Computed values

With HSE, we obtain for orthorhombic Hf3O8Si (Immm, No. 71) a theoretical energy band gap of 4.34 eV.

With BLYP, we obtain for hexagonal Mg5O6Zn (P-6m2, No. 187) (at 8 gigapascals) a theoretical energy band gap of 3.14 eV.

With GFN1-xTB (tight binding), we obtain for monoclinic MoNbS4 (Pm, No. 6) a theoretical energy band gap of 0.00 eV.

Calculations on TaPt2 (Immm) (at 12 GPa) with HSEsol yield a theoretical energy band gap of 0.00 eV.

Calculations on tetragonal Ag2I4Te (I4/m, No. 87) (under biaxial strain of +1.6% in the (100) plane, other dimensions fixed) with SOGGA11-X yield a theoretical energy band gap of 4.05 eV.

With HSE, we obtain for monoclinic COSn4 (P2/m, No. 10) a theoretical energy band gap of 0.00 eV.

With mBEEF, we obtain for tetragonal AgMgRbTe2 (I-4m2, No. 119) a theoretical energy band gap of 2.14 eV.

Calculations on tetragonal AgTa8 (I4/mmm, No. 139) with LDA (VWN) yield a theoretical energy band gap of 0.00 eV.